DFT results

PET-OMat-S+D3(BJ) (machine-learned potential) run on Cd5MgS2Te4 in Cm, Mg_i^0, 24-atom supercell, elemental reference states finished: formation energy = 0.5 eV
MACE-MPA-0+D3(BJ) (machine-learned potential) run on SnHfS4 in P3m1, Nb_Hf (site 1 of 2), 1 of 6 replaced finished: substitution energy = 2.3 eV
HSE run on Ru4WTi3 in R-3m finished: calculated band gap = 0.0 eV
GGA-PBEsol run on Pt3Cs2Te4 in Fmmm, V_Pt^0 (site 1 of 2), 36-atom supercell, elemental reference states finished: formation energy = 1.5 eV
GGA-PBEsol run on SnRuLa3, (010) surface slab, ca. 7 Å thick, in the ordered crystal's own setting, outermost La sites occupied by Ce finished: magnetic moment = 0.1 μB/atom
GGA-PBEsol run on Cu4Pt, (001) surface slab, approximately 7 Å thick finished: density of states within about 0.2 eV of the Fermi level = 0.354 states/eV per atom
r²SCAN run on AlZn in P4/nmm, (100) slab, thickness t = 4.2 Å finished: density of states within about 0.2 eV of the Fermi level = 0.464 states/eV per atom
HSE run on Au5Cu3Sn8 in P3m1, Pb substituting for Sn (site 6 of 8), 1 in 24 finished: substitution energy = 0.2 eV
r2SCAN+rVV10 run on NbW2Mo3 in Cmmm, neutral W vacancy, 36-atom cell finished: density of states within about 0.4 eV of the Fermi level = 0.548 states/eV per atom
optPBE-vdW run on ZnCd3STe3 in R3m, (11-20) slab, thickness t = 4.4 Å finished: ionization potential = 5.7 eV
HSE run on Y2MnZrS6 in R3, neutral Zr-on-Y antisite (site 2 of 2), 30-atom cell finished: calculated widest gap near the Fermi level = 1.260 eV, calculated gap between filled and empty levels = 0.904 eV, net spin moment of the cell = 14 μB, largest spin moment on one atom = 4.508 μB
r2SCAN-L run on NiHf6Se2 in P-62m, (10-10) slab, thickness t = 19.0 Å (remark: doubtful: it includes the strain energy of another functional's geometry) finished: surface energy = 1.2 J/m2
GGA-PBEsol run on IrTaSi in Pnma, (001) slab, thickness t = 7.3 Å finished: work function = 4.7 eV
r²SCAN run on Zn4Ir2Ca in I4/mmm, (101) slab, thickness t = 8.2 Å finished: mean distance to the nearest neighbour = 2.534 Å, distance between the film's outermost nuclei = 6.785 Å, shortest distance between two atoms = 2.447 Å
PET-OMat-S (machine-learned potential) run on AlCuIrZr in F-43m finished: longitudinal speed of sound in a polycrystal = 4.425 km/s, transverse speed of sound in a polycrystal = 1.601 km/s, elastic Debye temperature = 216.0 K
HSE run on zircon (ZrSiO4) finished: calculated widest gap near the Fermi level = 6.442 eV, calculated gap between filled and empty levels = 6.442 eV [lab value: band gap = 6.5 eV (body-centred tetragonal, approximate)]